Simulation summary

* Sr₂InSbO₆ in C2/m, neutral vacant strontium site (Va_Sr), 30-site supercell, all Δμ = 0 relative to the elemental phases: MACE-MPA-0+D3(BJ) (machine-learned potential) formation energy 8.91 eV